First-principles data

Q: What does LAK ΔSCF on r2SCAN geometries give for an O atom (neighbours Ga at 1.89 Å (which has 5 O), Ga at 1.91 Å (5 O), In at 2.11 Å (5 O)) in a-InGaO (In:Ga = 1:2) (quenched, defect-free, sample ID 5) (remark: not checked against measurements; a learned potential made the glass)?
A: The core-level O 1s binding-energy shift (relative to its element's mean in the defect-free film) is -0.13 eV.

Q: What does DD-r2SCAN give for Y$_{Zr}$–Ta$_{Hf}$ in HfZrO$_4$ (HZO) [Pc] (ordered phase of the alloy, minimum-energy defect configuration at each q) (remark: not checked against measurements)?
A: The transition level above valence band (0/-1) is 5.15 eV, the pressure coefficient of the transition level's height above the valence band (0/-1) is 15 meV/GPa and the pressure coefficient of the transition level's depth below the conduction band (0/-1) is -2 meV/GPa.

Task: estimate the r2SCAN with half a core hole result for an O atom (neighbours In at 2.12 Å (which has 5 O), In at 2.13 Å (5 O), In at 2.18 Å (5 O)) in amorphous In-Zn oxide (In:Zn = 2:1) (defect-free, quenched sample 5, 1 eV broadening, energy scale calibrated to ZnO's measured peak) (remark: such values missed their lab check; a learned potential made the glass).
Answer: onset of the O K-edge absorption (where the cross-section reaches 0.25 Mb) 531.36 eV, centroid of the O K-edge absorption (over 528 to 548 eV) 538.07 eV, peak energy of the O K-edge absorption (1st of 2 peaks) 533.2 eV and peak energy of the O K-edge absorption (2nd of 2 peaks) 536.2 eV

Task: estimate the r2SCAN+rVV10 result for the reaction C2H5* → H* + C2H4(g) (β-hydride elimination; the group's β H atom goes to a surface As atom that is bonded to its site) at two atoms of one trimer (As-C2H5 and bare As) on otherwise clean GaAs(111)B-2×2 (1.66 nm² cell) (remark: not checked against measurements; other bonds change too; the surface rearranged as it relaxed).
Answer: reaction energy (to the separated products) 1.09 eV, reaction energy (to the adsorbed products, before desorption) 0.85 eV and desorption energy of the gaseous product 0.24 eV

Task: estimate the optB88-vdW//rev-vdW-DF2 result for surface-bound HfI$_4$ on (210)-oriented HfSi (silicon termination, axial lengths b < c < a) (remark: the same calculation in rev-vdW-DF2 missed its lab check on binding energies).
Answer: harmonic free energy of adsorption at 10 Pa (200 °C) -1.98 eV, harmonic free energy of adsorption at 10 Pa (300 °C) -1.70 eV and harmonic free energy of adsorption at 10 Pa (400 °C) -1.42 eV

Task: estimate the transition-state theory on PBEsol with r2SCAN+rVV10's prefactor result for a single W adatom on Cu(100) with Ga in a quarter of its top layer (remark: not checked against measurements; the adatom is metastable, as it's lower once it enters or rearranges the surface; functionals disagree on its spin; the added element's arrangement is assumed).
Answer: rate per path of hopping in the easiest direction (25 °C) 0.00053 s⁻¹, rate per path of hopping in the easiest direction (100 °C) 0.73 s⁻¹, rate per path of hopping in the easiest direction (250 °C) 2800 s⁻¹ and rate per path of hopping in the easiest direction (400 °C) 270000 s⁻¹

Task: estimate the r2SCAN on r2SCAN+rVV10 geometries result for a slab model of the orthorhombic Pca21 HfO$_2$ (100) surface (free-standing, 6 cation layers) (top and bottom surfaces each with 2 adsorbed HCl per 25 Å² cell, polar direction c) (remark: not checked against measurements; the bare film is only metastable).
Answer: energy change from the bare film (per HCl taken up, negative if favorable) -1.313 eV

Q: What does HSE06-D3(BJ)//r2SCAN+rVV10 give for the reaction OH* + AcOH → OAc* + H2O (surface group's replacement) on β-Ga$_2$O$_3$(010), hydroxylated, terminal OH 5.8 nm⁻², bridging OH 5.8 nm⁻² (surface cell area 1.37 nm²) (remark: not checked against measurements)?
A: The adsorption energy before reaction (negative if bound) is -1.23 eV, the reaction energy (from the separated reactants to the separated products) is -0.59 eV, the reaction energy (from the separated reactants to the adsorbed products, before desorption) is -1.24 eV and the desorption energy of the gaseous product is 0.64 eV.